First-principles data

Si2Te in Cmcm, at 4 GPa | SCAN+rVV10 | average volume per atom 23.7 Å³/atom
Mg₂CuAlSe₄ in I-42m, -3% (100) biaxial strain | PET-OMAD-S (machine-learned potential) | average volume per atom 23.1 Å³/atom